Calculated properties

An In atom (neighbours O at 2.13, 2.13, 2.15, 2.15, 2.24 and 2.44 Å; nearest metal Zn at 3.02 Å; 4.35 Å from the defect) at an O vacancy holding one H (charge 0; as H on metal; the missing O was bonded to 1 In, 1 Ga and 1 Zn; nearest metals Ga at 1.9 Å, Zn at 2.0 Å, In at 2.1 Å, In at 3.2 Å and In at 3.2 Å) in amorphous In-Ga-Zn oxide (In:Ga:Zn = 2:3:1) was studied in HSE06 on r2SCAN geometries (remark: not checked against measurements; a learned potential made the glass; it may ionize in a larger cell; this method's Ga and In couplings were 30 to 70% too small in two measured radicals; the isotropic part lacks core polarization; this form is never the stable one in HSE06), where its isotropic hyperfine constant A_iso of ¹¹⁵In equals 195 MHz, its smallest-magnitude principal value of the ¹¹⁵In hyperfine tensor equals 193 MHz, its principal hyperfine parameter A_ii of ¹¹⁵In (second largest in magnitude) equals 194 MHz and its A_max(¹¹⁵In) (hyperfine principal value of largest magnitude) equals 196 MHz.